{"compound": "KMo2O2Cl7", "space_group": "C2/c", "method": "r2SCAN+U+rVV10 shifted to the HSE06 gap", "refractive index n_a at 589 nm": 1.93, "index of refraction for b-polarized light (589 nm)": 2.00, "index of refraction at 589 nm for light polarized perpendicular to the ab-plane": 2.05}
{"compound": "monoclinic C₇H₆Br₂N₄Zn", "space_group": "P2₁/c", "method": "r2SCAN+rVV10 shifted to the HSE06 gap", "index of refraction for b-polarized light (589 nm)": 1.74, "refractive index at 589 nm in a direction 28° from the a axis": 1.83, "n (λ = 589 nm, E at 16° to c)": 1.91}
{"compound": "orthorhombic ZnMoTeO₆", "space_group": "P2₁2₁2", "method": "r2SCAN+rVV10 shifted to the HSE06 gap", "refractive index n_a at 589 nm": 2.28, "index of refraction for b-polarized light (589 nm)": 2.36, "n_c(589 nm)": 2.12}
{"compound": "trigonal BaPaNbO₆", "space_group": "P3̄1c", "method": "r2SCAN shifted to the HSE06 gap", "index of refraction at 589 nm for light polarized perpendicular to the c-axis": 2.06, "n_c(589 nm)": 1.89}